monoclinic ScGe2 (C2/m) by r2SCAN -> formation enthalpy -0.42 eV/atom